Calculated properties

Y2FeGaC [P4/mmm] was studied in r²SCAN, where its absolute value of the nuclear quadrupole coupling constant of gallium equals 3.26 MHz, its Ga NQR frequency ν_NQR (highest line) equals 1.71 MHz, its zz component of the C electric-field-gradient tensor in its principal axis system equals -1.90 ×10²¹ V/m² and its electric field gradient asymmetry η at the carbon nucleus equals 0.02.